r2SCAN predicts that Mo2AlC (space group P-6m2) has a formation enthalpy of -0.08 eV/atom.

r2SCAN predicts that tetragonal KTi4SiO2Te2 (space group P4/mmm) has a volumetric mass density of 4.65 g/cm³, a formation energy ΔEcp relative to the most competing phases of 70 meV per atom, an E_coh per atom of 5.11 eV/atom and a DOS at EF of 0.38 per eV per atom.

r2SCAN gives hexagonal RbHf9N10 (space group P-6m2) a magnetic moment of 0.00 μ_B/atom.

a search for hops corrected in HSE06 (with a learned potential, which alone relaxed some or all structures) predicts that rhombohedral BiMg2ScO6 (space group R3) (ion: Cu, by: interstitial, directions: 1) (remark: here with no correction for the supercell's size) has a HSE06 migration barrier of interstitial Cu along the lowest-energy path of 1.63 eV.

r2SCAN gives a neutral vacancy on the Nb sublattice in monoclinic SrNb2O6 (space group P2_1/c) (μ_Nb at the Nb-rich limit) a formation energy of 13.99 eV.

r2SCAN gives a (001)-oriented orthorhombic AlHfTaO6 surface (space group Pbcn) a surface energy σ of 1.40 J m-2.

HSE06 predicts that monoclinic Li17Zr9N17 (space group Cm) has a calculated energy gap of 1.48 eV.

r2SCAN+rVV10 predicts that orthorhombic Ba2CaCu2Si2 (space group Immm) has a B0 of 35 GPa.

r2SCAN predicts that the (100) surface of Na2PdSnSe4 (space group I4/mcm) has a valence band maximum below the vacuum level of 5.85 eV.

r2SCAN predicts that a neutral V vacancy in Tl4V2O7 (space group P-3m1) (V-rich) has a formation energy of 11.13 eV.

DD-r2SCANH with spin-orbit coupling gives monoclinic LiYS2 (space group C2/m) an energy by which the lowest direct gap exceeds the band gap with the DD-r2SCANH functional of 0.10 eV.

HSEsol predicts that monoclinic K6Si2H5S4F (space group P2_1) has a calculated minimum direct band gap of 4.35 eV, a volumetric mass density of 1.87 g/cm³ and a formation energy ΔEcp relative to the most competing phases of 44 meV per atom.